* Sb$_{2}$STe$_{2}$ (C2/m, no. 12): PBE+D3(BJ) (remark: doubtful: it relaxed to a cell whose proportions differ from the given one's by over 8%) electronic DOS in a window of about ±0.4 eV centered on the Fermi energy 0.113 states/eV per atom
* Sn4Pt4S8Te3Se5 (Cm): DFT-LDA electronic DOS in a window of about ±0.4 eV centered on the Fermi energy 0.241 states/eV per atom
* NbSnS$_{2}$ (P6$_{3}$/mmc, no. 194): GGA-PBEsol electronic DOS in a window of about ±0.4 eV centered on the Fermi energy 0.322 states/eV per atom
* TaWSSe$_{3}$ (Pm, no. 6), substitutional As on the Se site (site 5 of 6), x_As = 8.33%: PBE+D3(BJ) electronic DOS in a window of about ±0.4 eV centered on the Fermi energy 0.392 states/eV per atom
* GeSi2C2Sn (P3m1): DFT-LDA electronic DOS in a window of about ±0.4 eV centered on the Fermi energy 0.132 states/eV per atom
* HfZrTiN3 (P3m1): optB88-vdW electronic DOS in a window of about ±0.4 eV centered on the Fermi energy 0.350 states/eV per atom
* Sc2AlCu (P4/mmm): PW91 electronic DOS in a window of about ±0.4 eV centered on the Fermi energy 0.825 states/eV per atom
* Cs$_{2}$Rb (Fmmm, no. 69): GGA-PBEsol electronic DOS in a window of about ±0.4 eV centered on the Fermi energy 1.077 states/eV per atom